Compound  Symmetry  System  Method  Remark  Result
InAlP2 (P-4m2) with Zn on 3.12% of the Al sites (3.4×10²⁰ cm⁻³)  -  ordered alloy, periodic array of neutral dopants, at the undoped r2SCAN lattice, no spin-orbit coupling  LAK on r2SCAN geometries  the same calculation in HSE06 missed its lab check  plasma effective mass of holes (undoped host, rigid bands, same carrier density) 0.636 m₀; ħω_p (unscreened, undoped host in the RBA, equal hole density) 0.859 eV
cubic Ge (germanium)  #227  W substituting for Ge at the 90° Shockley partial, Burgers vector 1/6⟨112⟩, line along ⟨110⟩, glide plane (111), core structure: glide set, with the double-period reconstruction, one defect per 16.1 Å of line  DFT (r2SCAN)  this method missed its lab check in Si  binding energy to the dislocation (positive = attractive) for a mid-gap Fermi level, charge state -1 at the core and 0 in the bulk 0.92 eV; dislocation binding energy of the defect with charge 0, positive if attractive 0.80 eV
GaAs (gallium arsenide)  -  nearest-neighbor Si_As–O_As pair, charge 0, Cs symmetry, local vibrational mode: the 4th highest of 6  DFT (r2SCAN)  -  harmonic wavenumber shift Δν on substituting ¹⁸O for ¹⁶O at the defect's oxygen site -20.3 cm⁻¹
hafnon (hafnium silicate)  -  nearest-neighbor Y_Hf–F_O pair, charge +1, spin 1/2, about Cs symmetry, nucleus: O with 1 Si at 1.69 Å, 1 Hf at 2.27 Å and 1 Y at 2.45 Å, with the most spin  r2SCAN on HSE06 geometries  in a test radical the isotropic part was over 25% off the all-electron value  ¹⁷O isotropic hyperfine coupling constant -51.7 MHz; anisotropic ¹⁷O hyperfine coupling constant b (A∥ = a + 2b) -67.6 MHz
OH-covered monoclinic HfO2(-111) (2.3 terminal OH nm⁻², 2.3 bridging OH nm⁻²)  -  band of the bend of OH bonded to Hf (one mode per cell) at the reacting site before the step O-H* + Si2Cl6 → O-Si(SiCl3)Cl2* + HCl (SiCl3 = trichlorosilyl), 1.3 nm² cell  rev-vdW-DF2  not checked against measurements  out-of-plane IR intensity per cell 21 km/mol
Si0.5Ge0.5(100)-2×1 with one Cl saturating the dangling bond of each dimer atom  -  etch step (*Ge)SiCl3 + *Ge-Cl → *Ge + *Ge + SiCl4(g) (SiCl4 leaving, with a neighbour's Cl; once the site has reacted with 2 Cl2), at the Si that starts bonded to Cl at 2.07, Cl at 2.07, Cl at 2.08, Cl at 2.68 and Ge at 2.55 Å, whose 2.55 Å bond breaks, 1.22 nm² cell  r2SCAN+rVV10  this method missed its lab check on barriers; includes the strain of a crowded layer; one random arrangement of the alloy  forward barrier height ΔE‡ 0.29 eV; effective barrier (largest energy rise from an earlier to a later state along the pathway, including desorption) 0.32 eV
a shorted capacitor of tetragonal (P4mm) BaTiO3 (001) between SrO-ended SrRuO3(001) electrodes  -  17 cation planes thick, ending in TiO2, cubic perovskite SrRuO3 strained to fit the film, abrupt single-domain model, with Al in place of all the outermost cations at its top interface, polarized toward the top interface, reached by spontaneous reversal from the opposite polarity  r2SCAN+rVV10  not checked against measurements; sensitive to spin  shift of the top interface's electron barrier from the stoichiometric interface's (with the stoichiometric capacitor polarized the opposite way) 0.25 eV
β-Si3N4 (0001) covered by 6.0 F and 6.0 NH per square nanometre  -  surface N atom (bonded to H and Si, and to O of the adsorbate; 1.2 Å below the adsorbate-free surface's top heavy atom) beside adsorbed atomic O, coverage 0.67 per nm²  r2SCAN+rVV10  a bond of the surface opens  N-H bond distance 1.01 angstrom; N-Si bond distance 1.73 angstrom; N–O bond length to the adsorbate 1.44 angstrom
Zn replacing Si near the interface of an amorphous SiO2 layer on amorphous InGaZnO4  -  0.8 Å into the amorphous SiO2 from interface 2, at a site bonded to 4 O  hybrid DFT (HSE06)  one site in one model  net spin moment, q = 0 0.00 μB; shortest interatomic distance from the Zn atom to a bonded neighbour, O, charge state 0 1.903 angstrom; IAO atomic charge of Zn for the defect in charge state 0 1.55 e
cleavage of the Si–O bond by aqueous OH⁻ in the Si(OH)3-OSiH3 cluster model of SiO2  -  6 further explicit waters, etchant at 1 mol/L, associative path  PBE0-D3(BJ)/SMD//B3LYP-D4  this method missed its lab check; the change with temperature is unreliable  log10 of the reaction rate per bond in 1/s from the Eyring equation at 80 °C with 1 M etchant 3.8
α-cristobalite SiO2(101) (Si-H density 4.9 nm⁻²)  -  O atom (in HO2; bonded to O, and to Si of the surface) of reacted O3 (split into OH (with H from the slab, on Si) and HO2 (with H from the slab, on Si)), coverage 0.61 per nm²  r2SCAN on r2SCAN+rVV10 geometries  other products may be lower; less sure, as electrons probably drifted into a level that the hole pulls down  Bader charge on O in the core-hole state, including the charge of the hole -0.41 e; core-hole-induced increase in the adsorbate's Bader electron count (overestimates CT) 0.22
amorphous InGaZnO_x (In/Ga/Zn molar ratio 10/1/1)  -  O atom (bonded to 3 In and 1 Zn; 3.25 Å from the defect) at an O vacancy holding one H (charge +1; as H on metal; the missing O was bonded to 3 In and 1 Zn; nearest metals In at 2.2 Å, In at 2.3 Å, Zn at 2.7 Å, In at 2.7 Å and Zn at 3.6 Å)  DFT (r2SCAN)  such values missed their lab check; a learned potential made the glass  ¹⁷O C_Q 3.19 MHz; quadrupolar asymmetry 0.19
a Ga vacancy with added H near the interface of Al2O3 on GaN(0001)  -  3.4 Å into the GaN from interface 1, the Ga face, (0001), of GaN against Al2O3  HISS  one site in one model; the defect moves or rebonds away from this site; includes a wider rearrangement of the stack; an unsure charge correction; the same calculation in HSE06 missed its lab check  +5/+4 trap level above the GaN valence band edge 0.05 eV
Ga-Zn-O in the amorphous phase (Ga:Zn at. ratio 2:1)  -  Ga atom (bonded to 4 O; 3.62 Å from the defect) at an O vacancy (charge 0; the missing O was bonded to 2 Ga and 1 Zn; nearest metals Ga at 1.4 Å, Ga at 1.7 Å, Zn at 2.3 Å, Ga at 3.1 Å and Ga at 3.1 Å)  LAK on r2SCAN geometries  such values missed their lab check; a learned potential made the glass  C_Q (e²qQ/h) of ⁷¹Ga -11.1 MHz
amorphous Ta2O5 with 4.7 OH groups per square nanometer  -  reaction O-H* + O-TaCl4* → (O)2TaCl3* + HCl (later ligand exchange; following O-H* + TaCl5 → O-TaCl4* + HCl; the grafted Ta is bonded to one O of the surface; one surface proton has also moved), 1.27 nm² cell  ωB97M-V//r2SCAN+rVV10  not checked against measurements; may be largely strain; one patch of a glass that a learned potential made  overall reaction energy, products separated 0.43 eV; ΔEr to the adsorbed product state, prior to desorption 0.45 eV
reaction Al(CH3CH(CH2)CH3)(Me-amd)* → Al(Me-amd)* + CH3CH(CH2)CH3* on Al-terminated NiAl(100)  -  Me-amd: N,N'-dimethylacetamidinate  harmonic transition-state theory on r2SCAN+rVV10//rev-vdW-DF2  the same calculation in rev-vdW-DF2 missed its lab check on barriers  log10(k1/s⁻¹), forward step, T = 200 °C -5.4; log10(k1/s⁻¹), forward step, T = 300 °C -2.1; log10(k1/s⁻¹), forward step, T = 400 °C 0.2; log10 of the reverse reaction rate per site in s⁻¹ at unit coverages and 300 °C -2.6